Computed values

compound	functional	R(Ge-H), central atom-ligand [Å]	R(Ge-As), central atom-ligand [Å]	IAO atomic charge at the Ge centre [e]	Bader partial charge on the Ge centre [e]
gaseous GeH2(AsH3)	PBE0-D3(BJ)	1.591	2.527	-0.13	0.65